Computed values

[hybrid DFT (HSE06)] tetragonal HgCeAsN [P4/nmm, no. 129]: calculated bandgap = 0.46 eV
[hybrid DFT (HSE06)] hexagonal NbTlSe₃ [P6₃mc, no. 186]: calculated bandgap = 0.00 eV
[DFT-PBE] ZnMnFe2O6 [R3]: calculated bandgap = 0.57 eV
[hybrid DFT (HSE06)] TlCoMn3O8 [R3m]: calculated bandgap = 2.86 eV